First-principles data

Crystal	Space group	System	Theory	Remark	Result
HfO₂	Pca2₁	Sc incorporated on the Hf sublattice (Sc(Hf)), spin-polarized, total moment 2 μB at charge state +1 and 1 μB at charge state 0	HISS	the same atoms are lower as another defect; such values missed their lab check	vertical emission energy if radiative (electron capture at charge +1) 4.49 eV; vertical photoionization energy (hole release from charge +1) 2.48 eV
isolated C atom on unsupported monolayer MoS₂ (1H phase) with one upper-surface S vacancy	-	permeation TS	r2SCAN+rVV10	bonds of the sheet break open; new bonds form within the sheet	harmonic wavenumber of the guest with the sheet held still (highest mode) 805 cm-1; harmonic wavenumber of the guest with the sheet held still (2nd highest mode) 598 cm-1; harmonic wavenumber of the guest with the sheet held still (3rd highest mode) 394 cm-1
bare (110)-oriented NiAl surface	-	ordered monolayer of the sulfonic acid C12H26O3S (R-SO3H → RSO3* + ½ H2, R = dodecyl), coverage 3.46 molecules nm⁻², 2 per surface cell	BEEF-vdW on rev-vdW-DF2 geometries	not checked against measurements	reaction energy per molecule (from the uncoated surface and the gas, negative if favourable) -2.46 eV; work function of the uncoated surface 4.91 eV
AlCTi₂	P6₃/mmc	Pd in an interstitial position (Pdᵢ)	r2SCAN	not checked against measurements	solution energy (against bulk Pd) -0.26 eV